Computed values

[MACE-MPA-0 (machine-learned potential)] tetragonal ScAu2 [I4/mmm], (100) slab, 3.5 Å film: surface energy = 1.23 J/m^2
[rev-vdW-DF2] trigonal TiMoS3Te [P3m1], Sb at the Ti position, 1 in 4: electronic density of states near the Fermi level (within about 0.4 eV) = 0.428 states/eV per atom, spin polarization near the Fermi level = 4.61 %, net μ_spin per cell = 0.625 Bohr magnetons, maximum site-projected spin moment = 0.140 Bohr magnetons
[GGA-PBEsol] orthorhombic ordered Zr0.5Ti0.5Si [Pmn2_1]: electronic density of states near the Fermi level (within about 0.2 eV) = 0.293 states/eV per atom
[GGA-PBE] tetragonal KAlF4 [I-4m2], (100) slab, 14.6 Å film: VBM depth below vacuum = 8.89 eV
[MACE-MPA-0 (machine-learned potential)] monoclinic ordered Hf0.5Zr0.5O2 [C2/m], (100) slab, 11.8 Å film (remark: doubtful: the cell's symmetry or starting geometry may have kept it from a lower structure): surface energy = 0.70 J/m^2
[revPBE+D3(BJ)] rhombohedral ordered Mg0.5Zn0.5Se [R-3m], (10-10) slab, 4.4 Å film (remark: doubtful: it includes the strain energy of another functional's geometry): surface energy = 0.81 J/m^2
[DFT-LDA] trigonal HfWN [P31m], P at the N position (site 2 of 2), 1 in 9: substitution energy = 3.32 eV
[DFT-LDA] TiCoSi [P-62m], (10-10) surface, 15.5 Å film: electronic density of states near the Fermi level (within about 0.2 eV) = 0.912 states/eV per atom